DFT results

1. tetragonal RbCuCl2F (I4/mcm, tetragonal): r2SCAN shifted to the HSE06 gap n∞ 1.80, optical dielectric constant 3.23, n at 589 nm 1.87, long-wavelength birefringence 0.045, double refraction for 589 nm light 0.084, reciprocal dispersive power 13
2. triclinic PuHCl4 (P-1, triclinic): r2SCAN+rVV10 shifted to the HSE06 gap n∞ 1.77, optical dielectric constant 3.14, n at 589 nm 1.80, long-wavelength birefringence 0.064, double refraction for 589 nm light 0.069, reciprocal dispersive power 36
3. monoclinic Na2GdIO6 (P2_1/c, monoclinic): r2SCAN shifted to the HSE06 gap n∞ 1.82, optical dielectric constant 3.31, n at 589 nm 1.85, long-wavelength birefringence 0.004, double refraction for 589 nm light 0.004, reciprocal dispersive power 41
4. RaBi2O6 (P-31m): r2SCAN shifted to the HSE06 gap n∞ 2.00, optical dielectric constant 3.99, n at 589 nm 2.09, long-wavelength birefringence 0.052, double refraction for 589 nm light 0.062, threshold energy for direct absorption of 1 per micrometer 3.20 eV